Simulation summary

DFT (r2SCAN) gives AgScSnS4 [Imma] an isochoric specific heat at 298 K of 0.400 J/(g K).
r2SCAN+rVV10 gives CuSb6O16S2 [P-1] an isochoric specific heat at 298 K of 0.410 J/(g K).
r2SCAN+rVV10 predicts that Cs4US8C8N8 [P4/n] has an isochoric specific heat at 298 K of 0.444 J/(g K).
r2SCAN+U predicts that W2CrAlO8 [P2/c] has an isochoric specific heat at 298 K of 0.369 J/(g K).
DFT (r2SCAN) predicts that HgCu2SiTe2S2 [C2] has an isochoric specific heat at 298 K of 0.274 J/(g K).
DFT (r2SCAN) predicts that Cu2HgSiSe4 [Pmn21] has an isochoric specific heat at 298 K of 0.278 J/(g K).
DFT (r2SCAN) gives VNa3OS3 [Cmc2_1] an isochoric specific heat at 298 K of 0.753 J/(g K).
DFT (r2SCAN) predicts that Li2CdGeS4 [Pmn21] has an isochoric specific heat at 298 K of 0.532 J/(g K).